crystal; system; functional; remark; result
reaction [MoO2(C2O4)(OH)(H2O)]⁻ + C2H2O4 ⇌ [MoO2(C2H2O4)(C2O4)(OH)]⁻ + H2O in aqueous solution; ligand, in any protonation state: oxalate; ωB97M-V/SMD//B3LYP-D4 with 12 explicit outer waters plus a DLPNO-CCSD(T) correction found without them; not checked against measurements, and ωB97M-V/SMD's mean absolute error on binding constants is 2.5 log units; log10 of the equilibrium constant at 25 °C -1.1
the aqueous equilibrium [TeO(OH)2(H2O)] + C2H5NO2 ⇌ [TeO(C2H5NO2)(OH)2] + H2O; ligand, in any protonation state: glycinate; PBE0-D3(BJ)/SMD//B3LYP-D4 with no outer waters; not checked against measurements, and ωB97M-V/SMD's mean absolute error on binding constants is 9.3 log units; log10 of the equilibrium constant at 25 °C 2.8
the aqueous equilibrium [SiO2(OH)2]²⁻ + C9H7NO ⇌ [SiO2(C9H6NO)(OH)]²⁻ + H2O; ligand, in any protonation state: 8-hydroxyquinolinate; ωB97M-V/C-PCM//B3LYP-D4 with no outer waters; not checked against measurements, and ωB97M-V/SMD's mean absolute error on binding constants is 9.3 log units; log10 of the equilibrium constant at 25 °C -1.9
reaction [TiO(OH)4]²⁻ + C4H6O5 ⇌ [Ti(C4H3O5)(OH)3]²⁻ + 2 H2O in aqueous solution; ligand, in any protonation state: L-malate; ωB97M-V/SMD//B3LYP-D4 with no outer waters; not checked against measurements, and ωB97M-V/SMD's mean absolute error on binding constants is 9.3 log units; "log10 of the equilibrium constant at 25 °C 24.9; standard Gibbs energy of reaction at 25 °C -142.2 kJ/mol"
the aqueous equilibrium [Hf(OH)4(H2O)2] + C4H7NO4 ⇌ [Hf(C4H5NO4)(OH)2(H2O)3] + H2O; ligand, in any protonation state: iminodiacetate; r²SCAN-D4/SMD//B3LYP-D4 with 12 explicit outer waters; not checked against measurements, and ωB97M-V/SMD's mean absolute error on binding constants is 2.5 log units; log10 of the equilibrium constant at 25 °C 9.8
reaction [RuO(OH)4] + C2H2O4 ⇌ [RuO2(C2O4)(H2O)] + 2 H2O in aqueous solution; ligand, in any protonation state: oxalate; r²SCAN-D4/SMD//B3LYP-D4 with no outer waters; not checked against measurements, and ωB97M-V/SMD's mean absolute error on binding constants is 9.3 log units; log10 of the equilibrium constant at 25 °C -1.6
formation of [TeF3(OH)(H2O)] and H2O from [TeF2(OH)2(H2O)] and HF in aqueous solution; -; PBE0-D3(BJ)/SMD//B3LYP-D4 with 12 explicit outer waters; not checked against measurements, and ωB97M-V/SMD's mean absolute error on binding constants is 2.5 log units; log10 of the equilibrium constant at 25 °C -1.1
reaction [TaO(OH)3(H2O)2] + C6H15NO3 ⇌ [Ta(C6H12NO3)(OH)2] + 4 H2O in aqueous solution; ligand, in any protonation state: triethanolamine; ωB97M-V/SMD//B3LYP-D4 with no outer waters; not checked against measurements, and ωB97M-V/SMD's mean absolute error on binding constants is 9.3 log units; "log10 of the equilibrium constant at 25 °C 15.0; standard Gibbs energy of reaction at 25 °C -85.9 kJ/mol"